First-principles data

Formula; Symmetry; System; Functional; Remark; Result
UNI; P4/nmm; sheet, 1 layer; HSE06+D3(BJ); -; net magnetization 0.67 μ_B/atom
Ti2TaIr; P4/mmm; -; r2SCAN; -; "electronic DOS in a window of about ±0.2 eV centered on the Fermi energy 0.797 states/eV per atom; avg. Fermi velocity vF 3.845 10⁵ m/s"
In5P4Sb; Cm; -; PBEsol; -; "G_Hill 29.10 GPa; E_VRH 75.20 GPa; polycrystalline Poisson's ratio ν (Hill average) 0.292; empirical Vickers hardness estimate 4.394 GPa; speed of sound (longitudinal, polycrystalline) 4.434 km/s; isotropic aggregate VS 2.403 km/s"
InBi; P-6m2; -; PBEsol; doubtful: the cells may differ in a second way, such as a distortion that only some of them made, so their differences needn't come from the stated change; electronic DOS in a window of about ±0.4 eV centered on the Fermi energy 0.514 states/eV per atom
YbNi2B2C; I4/mmm; -; OFR2; -; electronic DOS in a window of about ±0.4 eV centered on the Fermi energy 0.232 states/eV per atom
NaAgAl2Se4; I-4; -; HSE06; -; cell volume per atom 25.6 Å³/atom
RuPt2; I4/mmm; neutral ruthenium vacancy, 27-atom simulation cell, Ru-rich chemical potentials; r2SCAN; -; defect formation energy 0.56 eV
MgLa2TiO6; C2/m; neutral oxygen interstitial, 30-atom supercell; HSE06; -; maximum displacement of a host atom from its unrelaxed position 0.550 Å
Bi4SeTe5; Imm2; -; r²SCAN+rVV10; -; computed electronic band gap 0.00 eV
Y4Lu4C3N; C2/m; -; r2SCAN; -; "electronic DOS in a window of about ±0.4 eV centered on the Fermi energy 0.604 states/eV per atom; E_mix (ref. Y8C3N and Lu8C3N, both R-3m) 2.743 meV/atom"
K2UF6; P-62m; potassium-site calcium, dopant: Ca, 25%; HSE06; -; "computed widest DOS gap near the Fermi level EF 4.279 eV; computed electronic gap between occupied and empty levels 0.000 eV; total magnetic moment per cell 5 μ_B; largest local spin magnetic moment μ_spin 2.148 μ_B"
CuGaCr4S8; F-43m; neutral Cr vacancy, 28-atom cell; PBEsol+DMFT; not the ground state; "largest paramagnetic-state d-shell local moment at long times 3.095 μ_B; largest instantaneous d-shell moment m_inst 3.314 μ_B"